DFT results

crystal	space group	case	method	remark	result
Al2CoCu	P4/mmm	Zn on the Al site (ZnAl), 1 out of 16	r²SCAN	doubtful: the cells may be in different spin or electronic states, so their differences needn't come from the stated change	electronic DOS in a window of about ±0.4 eV centered on the Fermi energy 0.304 states/eV per atom; degree of spin polarisation around EF 2.54 %; net magnetic moment of the simulation cell (spin only) 4.628 μ_B; maximum atom-resolved spin moment 0.725 μ_B
AlAsTi	Fdd2	Ta on the Ti site (TaTi), at a (001) biaxial strain of +2.4% (ordered structure's axes), site fraction 1/8	r²SCAN	-	electronic DOS in a window of about ±0.4 eV centered on the Fermi energy 0.307 states/eV per atom
FeNb2NiS2	Pm	Sb on the Nb site (SbNb) (site 2 of 2), with 12.5% antimony	WC	doubtful	electronic DOS in a window of about ±0.4 eV centered on the Fermi energy 0.520 states/eV per atom
anti-ThCr2Si2-type BiLa2O2	-	-	r²SCAN	-	electronic DOS in a window of about ±0.4 eV centered on the Fermi energy 0.155 states/eV per atom
CoSi2	R-3m	neutral Si interstitial (Si_i), biaxial ε∥ = -2.25% on (111), 24 atoms/cell	revPBE	-	electronic DOS in a window of about ±0.4 eV centered on the Fermi energy 0.216 states/eV per atom
Ti6InAlC2	P4/mmm	neutral Ti vacancy (site 3 of 3), 30-atom cell	LDA	doubtful: the average over energy may be far from the value at the Fermi level itself, and can even change the other way	electronic DOS in a window of about ±0.4 eV centered on the Fermi energy 0.669 states/eV per atom
YTiGe	P4/nmm	neutral Y interstitial, 24-atom cell	r²SCAN	-	electronic DOS in a window of about ±0.4 eV centered on the Fermi energy 0.812 states/eV per atom
MoP	P3m1	neutral P interstitial (P_i), periodic cell with 36 atoms	AM05	-	electronic DOS in a window of about ±0.4 eV centered on the Fermi energy 0.423 states/eV per atom
C3Hf3NTi	R3m	-	r²SCAN	-	electronic DOS in a window of about ±0.4 eV centered on the Fermi energy 0.135 states/eV per atom
FeLiP	P4/nmm	Mo on the Fe site (MoFe), 1 out of 8	GGA-PBEsol	-	electronic DOS in a window of about ±0.4 eV centered on the Fermi energy 0.549 states/eV per atom; degree of spin polarisation around EF -13.64 %; net magnetic moment of the simulation cell (spin only) 1.988 μ_B; maximum atom-resolved spin moment 0.436 μ_B
Li4RhH4	I4/m	neutral Rh vacancy, 36-atom cell	r²SCAN	-	electronic DOS in a window of about ±0.4 eV centered on the Fermi energy 0.111 states/eV per atom
AgAs4Co	P21/c	-	GGA-PBEsol	-	electronic DOS in a window of about ±0.4 eV centered on the Fermi energy 0.473 states/eV per atom
TiMo7	Cmmm	Nb substituting for Mo (site 1 of 4), 7.14% Nb	GGA-PBEsol	-	electronic DOS in a window of about ±0.4 eV centered on the Fermi energy 0.585 states/eV per atom
C5Hf3Ta2	Immm	B on the C site (BC) (next to 2 Hf and 4 Ta), with 10% boron	r²SCAN	-	electronic DOS in a window of about ±0.4 eV centered on the Fermi energy 0.212 states/eV per atom
S8SnTi3	P-3m1	-	r²SCAN+rVV10	-	electronic DOS in a window of about ±0.4 eV centered on the Fermi energy 0.119 states/eV per atom
Ca3Ga8	C2/m	Pb on the Ga site (PbGa) (site 2 of 4), 1 out of 24	r²SCAN	-	electronic DOS in a window of about ±0.4 eV centered on the Fermi energy 0.281 states/eV per atom
HfO4V	P-421m	-	GGA-PBEsol	-	electronic DOS in a window of about ±0.4 eV centered on the Fermi energy 0.353 states/eV per atom; degree of spin polarisation around EF 95.14 %; maximum atom-resolved spin moment 0.792 μ_B
ordered Ba0.5Sr0.5Si2	P-3m1	-	r²SCAN	-	electronic DOS in a window of about ±0.4 eV centered on the Fermi energy 0.228 states/eV per atom
CIn2O	R3m	-	r²SCAN+D3(BJ)-ATM	-	electronic DOS in a window of about ±0.4 eV centered on the Fermi energy 0.162 states/eV per atom
Ga-I	-	Pb on a lattice site (PbGa), +2.4% equibiaxial strain parallel to (100), Pb doping level 25%	LDA	-	electronic DOS in a window of about ±0.4 eV centered on the Fermi energy 0.399 states/eV per atom
AgAlLi2	F-43m	neutral Li vacancy defect (VLi) (next to 4 Ag and 4 Li), periodic cell with 32 atoms	r²SCAN	-	electronic DOS in a window of about ±0.4 eV centered on the Fermi energy 0.317 states/eV per atom
ordered Ba0.25Sr0.75	Fm-3m	neutral Ba antisite on the Sr site (BaSr) (next to 4 Ba and 4 Sr), periodic cell with 32 atoms	r²SCAN+SOC	-	electronic DOS in a window of about ±0.4 eV centered on the Fermi energy 1.403 states/eV per atom
GeO8SiW2	Cmmm	N on the O site (NO) (next to 1 Si), with 12.5% nitrogen	GGA-PBEsol	-	electronic DOS in a window of about ±0.4 eV centered on the Fermi energy 0.188 states/eV per atom
Sb2SrZn2	P-3m1	neutral Sr vacancy defect (VSr), periodic cell with 30 atoms	WC	-	electronic DOS in a window of about ±0.4 eV centered on the Fermi energy 0.218 states/eV per atom
LiNb2O5	Pmmn	-	GGA-PBE	-	electronic DOS in a window of about ±0.4 eV centered on the Fermi energy 0.126 states/eV per atom
ordered W0.8Mo0.2N	P-6m2	C on the N site (CN) (site 1 of 3), 1 out of 20	r²SCAN	doubtful: the cells may differ in a second way, such as a distortion that only some of them made, so their differences needn't come from the stated change	electronic DOS in a window of about ±0.4 eV centered on the Fermi energy 0.495 states/eV per atom
HfSe2Te2Zr	P-3m1	In on the Hf site (InHf), 1 out of 4	r²SCAN+D3(BJ)	-	electronic DOS in a window of about ±0.4 eV centered on the Fermi energy 0.206 states/eV per atom
Al8Cu2PtRu	C222	neutral Al vacancy defect (VAl) (next to 11 Al, 2 Cu and 2 Pt), periodic cell with 36 atoms	GGA-PBEsol	-	electronic DOS in a window of about ±0.4 eV centered on the Fermi energy 0.417 states/eV per atom
Mo3Si2Zr3	R32	Zn on the Si site (ZnSi), biaxial ε∥ = -2% in (0001) ({111} in cubic indices), 25% Zn	GGA-PBEsol	-	electronic DOS in a window of about ±0.4 eV centered on the Fermi energy 0.981 states/eV per atom
PtSe4Ti	P-3m1	neutral Ti vacancy defect (VTi), periodic cell with 24 atoms	SCAN	-	electronic DOS in a window of about ±0.4 eV centered on the Fermi energy 0.367 states/eV per atom
CoIrNi2Si4	P21/m	-	GGA-PBEsol	-	electronic DOS in a window of about ±0.4 eV centered on the Fermi energy 0.344 states/eV per atom
Hf5Zr2N7	C2/m	O substituting for N (site 3 of 4), 14.3% O	r²SCAN	-	electronic DOS in a window of about ±0.4 eV centered on the Fermi energy 0.311 states/eV per atom